Computed values

Formula, Symmetry, Case, Method, Remark, Result
N(CH3)2/Mo(110), -, 1.12 nm² of surface per periodic cell, r2SCAN+rVV10//rev-vdW-DF2, -, "mean formation energy per adsorbate (0.9 per nm², against CH4(g), NH3(g) and H2(g)) 0.66 eV; mean formation energy per adsorbate (1.8 per nm², against CH4(g), NH3(g) and H2(g)) 0.67 eV; mean formation energy per adsorbate (2.7 per nm², against CH4(g), NH3(g) and H2(g)) 0.70 eV; mean formation energy per adsorbate (3.6 per nm², against CH4(g), NH3(g) and H2(g)) 0.70 eV; mean formation energy per adsorbate (4.5 per nm², against CH4(g), NH3(g) and H2(g)) 0.91 eV; mean formation energy per adsorbate (5.3 per nm², against CH4(g), NH3(g) and H2(g)) 1.04 eV"
the gas-phase dissociative ionization e⁻ + Cr(CO)2 → Cr(CO) + CO⁺ + 2 e⁻, -, -, r2SCAN-D4//ωB97X-D3(BJ), not checked against measurements, thermochemical threshold energy at 0 K 14.85 eV
reaction Pt(CH3)3(Cp)* + H* → Pt(CH3)2(Cp)* + CH4* on Si-terminated PtSi(011) (axes b < a < c), -, -, harmonic transition-state theory on optB88-vdW//rev-vdW-DF2, the same calculation in rev-vdW-DF2 missed its lab check on barriers, "log10 of the forward rate constant in s⁻¹ (200 °C, per site at unit coverages) 2.4; log10 of the forward rate constant in s⁻¹ (300 °C, per site at unit coverages) 4.1; log10 of the forward rate constant in s⁻¹ (400 °C, per site at unit coverages) 5.3; log10 of the backward rate constant in s⁻¹ (300 °C, per site at unit coverages) -13.3"
β-Si3N4, P63/m, "vacancy–O defect pair (V(Si)–O(N)), net charge -3, on the nitrogen lattice site with 3 N–Si bonds of 1.73 Å", DFT-r2SCAN, -, Bader charge of N (mean over 2 atoms 3.1 Å from the defect's centre) -2.32 e; Bader charge of N (mean over 2 atoms 3.4 Å from the defect's centre) -2.32 e; Bader charge of Si (one atom 3.4 Å from the defect's centre) 3.07 e; Bader charge of N (one atom 3.5 Å from the defect's centre) -2.32 e; Bader charge of Si (mean over 2 atoms 3.7 Å from the defect's centre) 3.07 e